Calculated properties

[CCSD(T)//ωB97X-D3(BJ)] protonolysis reaction SnCl2(g) + HI(g) → SnClI(g) + HCl(g) (remark: the same calculation in ωB97M-V missed its lab check on activation energies; its basis overbinds saddles with such heavy atoms, so the barrier is probably too low): Δ‡H at 298 K (singlet PES, referenced to separated reactants) = -11.1 kJ/mol
[PBEsol on HSE06 geometries] α-Al2O3 [R-3c], interstitial Ru, charge -1, spin 1/2, about C1 symmetry, nucleus: O with 3 Al at 1.86 to 2.01 Å and 1 Ru at 2.01 Å, 2.01 Å from the atom with the most spin (remark: this charge is never the stable one; the sign means little, as η is near 1): ¹⁷O quadrupolar coupling constant C_Q = -3.79 MHz
[PBEsol on r2SCAN geometries] titanium [P63/mmc, no. 194], Cd(Ti) center (remark: not checked against measurements): solution energy of Cd relative to bulk Cd = 0.12 eV
[rev-vdW-DF2] MoF6 adsorbed on Si-terminated tetragonal MoSi2(112) precovered with 6.5 CH3 per nm², 1.24 nm² cell (remark: the surface itself rearranges; the layer rearranges into a higher form than its reference, and a lower one may exist; the layer has a lower arrangement that the search missed; may include a further rebuilding of the surface): net adsorbate charge (Bader partitioning of the electron density) = -1.20 e, Δφ on adsorption = 1.27 eV, maximum harmonic vibrational wavenumber of the adsorbate = 653 cm⁻¹
[PBEsol on HSE06 geometries] m-hafnium dioxide, Cu(i)-Ba(Hf), charge 0, spin 1/2, about C1 symmetry, nucleus: Ba with 7 O at 2.35 to 2.62 Å, part of the defect, 3.13 Å from the atom with the most spin (remark: the isotropic part lacks core polarization): isotropic ¹³⁷Ba hyperfine coupling a = -3.58 MHz, anisotropic ¹³⁷Ba hyperfine parameter b (A∥ = a + 2b) = 0.51 MHz
[r2SCAN molecular dynamics] OH-terminated a-InGaZnO4, reconstructed, then dosed with HF at 5.2 nm⁻², recoil ejection of F from the surface, PKA: F with 1 F–Zn bond to the surface, depth from topmost atom: 0.69 Å, E_PKA = 6.383 eV, direction: outward normal, cell: 1.16 nm², temperature: 0 K, one trajectory (remark: the fragment may still share charge with the slab where its flight was stopped; a learned potential made the glass): restoring force on F at 56.75 fs = 0.82 eV/Å, restoring force on F at 67.25 fs = 0.55 eV/Å, restoring force on F at 79.25 fs = 0.28 eV/Å
[r2SCAN] rhombohedral LaAlO3 [R-3c], N on O's site next to Si on Al's site, in its lowest form at each charge (remark: not checked against measurements): (+4/+1) charge transition level above the VBM = 0.37 eV
[HSE06] an O vacancy with added NH near the interface of SiO2 on the polar faces of GaN, 0.7 Å into the amorphous SiO2 from interface 1, the Ga face, (0001), of GaN against SiO2 (remark: one site in one model; not checked against measurements): reaction energy for passivation exchanging atoms with gas-phase N2 and H2, Fermi level at mid-gap of GaN, exothermic negative = -2.51 eV, passivation reaction energy (negative if exothermic) from NH3, releasing H2 (Fermi level at mid-gap of GaN) = -1.40 eV
[harmonic transition-state theory on optB88-vdW//rev-vdW-DF2] the reaction Ni(NO)* → Ni* + NO* on Al-terminated Ni2Al3(10-11) (remark: the same calculation in rev-vdW-DF2 missed its lab check on barriers): log10 k_b (s⁻¹ per site, unit coverages) at 300 °C = 1.4
[ωB97M-V/SMD//B3LYP-D4] oxidation of the Ge–Si bond in the SiGe cluster model GeH(OH)2-SiH3 by H2SO5 in aqueous solution, stepwise oxidation by 1 molar preassociated etchant with 3 added explicit waters (remark: this method missed its lab check; ωB97M-V's barriers for Ge and SiGe are far above those from measured etch rates): electronic part (gas phase) of the Gibbs activation barrier at 25 °C = -13.3 kJ/mol, implicit solvation term in ΔG‡ (25 °C) = 34.9 kJ/mol, zero-point vibrational energy (ZPVE) contribution to the Gibbs energy of activation at 25 °C = -0.5 kJ/mol, thermal contribution to the activation enthalpy (excluding zero-point energy) at 25 °C = -2.3 kJ/mol, activation entropy term −TΔS‡ at 25 °C = 58.7 kJ/mol
[HSE06 on r2SCAN geometries] ZnO:Mn (P63mc, [Mn] = 1.2×10²¹ cm⁻³, 2.78% of Zn sites), periodic dopants in the neutral charge state, lattice vectors of the r2SCAN-relaxed undoped host, spin-orbit effects omitted (remark: not checked against measurements): supercell magnetic moment per dopant atom = 5 μ_B, Mn magnetic moment = 4.50 μ_B, local magnetic moment on the neighbors of Mn = 0.16 μ_B
[RPBE] diffusion of Ir along the (10-12)[1-210] symmetric tilt GB in hcp Ru (remark: the same calculation in r2SCAN missed its lab check): segregation energy referenced to the solute's lowest-energy site in bulk Ru (negative values favor segregation) = 0.03 eV
[BEEF-vdW on rev-vdW-DF2 geometries] adsorbate-free Al(111) surface, ordered monolayer of the thiol C6H6S (R-SH → RS* + ½ H2, R = phenyl), surface density 4.15 molecules per nm², 2 in each cell (remark: not checked against measurements): WF of the uncoated surface = 4.27 eV
[PBEsol] CuYP2Se6 monolayer isostructural with monolayer CuInP2S6, paraelectric phase, fully relaxed (remark: not checked against measurements): relative energy with respect to the polar structure = 35.85 meV per 10-atom cell
[RPBE ΔSCF on r2SCAN+rVV10 geometries] Ir(111), with a quarter layer of O in fcc hollows (2×2), O atom (bonded to H and C, and to Ir of the surface; donating an H bond to O) of intact adsorbed tBuOH, coverage 0.98 per nm² (remark: its lab check passed, but had no case like this): O 1s BE (vs. E_F, one-point calibration to experiment) = 532.31 eV
[r2SCAN+rVV10 on rescaled PBEsol geometries] tungsten silicide, ledge along [1-10] on the (110)-oriented surface, C11b, vicinal (3 3 -2), L_terrace = 11.7 Å, single-height unreconstructed step, PBEsol ground-state termination at intermediate chemical potentials, minimum coordination 5 on Si, Δn(Si) = +1 per period relative to crystal and terraces (remark: this method missed its lab check; not converged with the slab's thickness or the k-mesh; the unreconstructed terrace may be unstable against steps): step energy per repeat unit at the midpoint of the pure-element chemical potential limits = -18 meV